First-principles data

At the HSE level, NaLiCoS2 (P3m1) shows an average volume per atom of 18.2 Å^3/atom.